At the SG4 level, a Lu<sub>La</sub> center in orthorhombic LaCN<sub>2</sub>F in Cmcm (substitution level 1/6) shows a substitution energy of 0.7 eV.
According to rev-vdW-DF2+U, cubic Pb<sub>15</sub>ErS<sub>16</sub> in Im-3m (remark: doubtful) has a largest atomic spin magnetic moment of 2.767 μ_B.
At the HSE06 level, the (100) surface of orthorhombic GaInPAs in Pmm2 (10.1 Å slab) shows a specific surface energy of 0.6 J/m^2.
At the r²SCAN level, a Cd<sub>Ca</sub> center in tetragonal AgRhCa<sub>2</sub>N in P4/mmm (substitution level 1/12) shows an a-axis length of 5.007 Å, a c-axis lattice parameter of 3.785 Å, an average nearest-neighbor distance at the 2-coordinate dopant site of 2.571 Å and a volume change per atom of -0.849 %.
According to HSE06, a Zn<sub>In</sub> center in orthorhombic InS in Pnnm (substitution level 1/16) has a calculated widest DOS gap near the Fermi level E<sub>F</sub> of 1.809 eV and a calculated E<sub>gap</sub> (HOMO-LUMO) of 0.000 eV. In the lab, undoped InS (orthorhombic, Pnnm) shows a band gap of 2.07 eV (4.2 K).
At the HSE06 level, the (110) surface of monoclinic PdK<sub>2</sub>F<sub>4</sub> in C2/m (10.0 Å slab) shows an average nearest-neighbor distance of 2.152 Å, a slab thickness d between the centres of the outermost atoms of 8.786 Å and a shortest interatomic distance of 1.951 Å.
At the PET-OMat-S (machine-learned potential) level, a neutral Zn<sub>Ti</sub> center in tetragonal Zn<sub>2</sub>CuPt<sub>2</sub>Ti<sub>2</sub>Mg in P-4m2 (32-atom host supercell, chemical potentials taken from the elemental phases) shows an energy of formation of 0.8 eV.
According to vdW-DF, monoclinic Ag<sub>3</sub>Pd<sub>3</sub>CaSr<sub>2</sub>Ba<sub>3</sub> in C2 has a heat of formation of -0.6 eV/atom.
At the PBEsol level, a neutral Sr<sub>i</sub> center in tetragonal Al<sub>7</sub>AuSr<sub>2</sub> in P4mm (40-atom host supercell, chemical potentials taken from the elemental phases) shows an energy of formation of 3.4 eV.
According to PET-OMat-S (machine-learned potential), a neutral Va<sub>P</sub> center (site 1 of 8) in rhombohedral AlGa<sub>7</sub>P<sub>8</sub> in R3m (48-atom host supercell, chemical potentials taken from the elemental phases) has an energy of formation of 3.1 eV.
According to HISS, a (001) film of MoIrAl (about 11 Å thick ({10-10} on the underlying hexagonal axes), with Cu for the outermost Al) has a N(E) within ~0.2 eV of E<sub>F</sub> of 0.547 states/eV per atom.
At the PBEsol level, the (10-10) surface of hexagonal Cu<sub>2</sub>CaGe in P6<sub>3</sub>/mmc (10.7 Å slab) shows a work function φ of 3.3 eV.
According to HSE06, a Ga<sub>Si</sub> center (site 5 of 5) in monoclinic Si<sub>5</sub>GeSn<sub>4</sub> in C2 (substitution level 1/15) has a substitution energy of 0.1 eV.
At the r²SCAN level, a neutral Fe<sub>Rh</sub> center (site 2 of 5) in tetragonal Rh<sub>14</sub>FeV in P4/mmm (32-atom host supercell, chemical potentials taken from the elemental phases) shows an energy of formation of -0.6 eV.
According to HSE06, the (10-10) surface of hexagonal NiCoAs in P-62m (5.2 Å slab) has a calculated E<sub>gap</sub> of 0.0 eV.
At the PBEsol level, the (010) surface of triclinic TiZrSi<sub>4</sub> in P-1 (5.0 Å slab) shows a specific surface energy of 1.8 J/m^2.